Crystal & System & Theory & Remark & Result \\
\hline
amorphous InGaZnO4 of low density (4.75 g/cm³) & Ga atom (neighbours O at 1.84, 1.84 and 1.87 Å; H at 1.56 Å; nearest metal In at 2.99 Å; 1.56 Å from the defect) at interstitial H (charge -1; as H on metal; nearest metals Ga at 1.6 Å, Ga at 2.0 Å, Ga at 2.8 Å, Zn at 3.3 Å and In at 3.4 Å) & r²SCAN ΔSCF & not checked against measurements; a learned potential made the glass; usually not the lowest form at this charge; without the cell's charged background, about 0.2 eV higher per unit of positive charge & Ga 2p chemical shift in binding energy, referenced to the average of all Ga sites in the defect-free film -0.32 eV \\
amorphous Ga-Zn oxide (Ga:Zn = 5:1) & Ga atom (neighbours O at 1.88, 1.93, 1.93 and 2.14 Å; H at 1.55 Å; nearest metal Ga at 2.88 Å; 1.55 Å from the defect) at an O vacancy holding one H (charge -1; as H on metal; the missing O was bonded to 3 Ga; nearest metals Ga at 1.6 Å, Ga at 1.8 Å, Ga at 2.1 Å, Ga at 3.4 Å and Ga at 3.4 Å) & r²SCAN ΔSCF & not checked against measurements; a learned potential made the glass; metals trap two of the electrons, and in HSE06 such forms are almost never as stable as charge +1; without the cell's charged background, about 0.2 eV higher per unit of positive charge & Ga 2p chemical shift in binding energy, referenced to the average of all Ga sites in the defect-free film -0.79 eV \\
beta-gallium oxide & $\mathrm{Ge_{Ga}}$–$\mathrm{O_{i}}$ pair, charge -1, on the Ga site with 4 O at 1.84 to 1.87 Å, atom: Ga with 5 O at 1.87 to 1.95 Å, 1.9 Å from the defect & r²SCAN ΔSCF & such values missed their lab check, which had only other elements & Ga 2p XPS chemical shift vs. the equivalent site in the defect-free crystal -0.76 eV; ΔE$_B$(Ga 2p) relative to the perfect-crystal Ga site average -0.72 eV; initial-state contribution to the Ga 2p core-level shift relative to the same site in the perfect crystal -0.77 eV; screening contribution to the Ga 2p binding-energy shift with respect to the corresponding site in the pristine crystal 0.01 eV \\